Ba3SrBi2 (Immm); DFT-r2SCAN (remark: doubtful: it includes the strain energy of another functional's geometry); formation energy from the elements: -0.96 eV/atom
MoTe2, sheet, two layers, parallel, Te over a hollow; r2SCAN+rVV10 (remark: doubtful); electron affinity (EA): 3.86 eV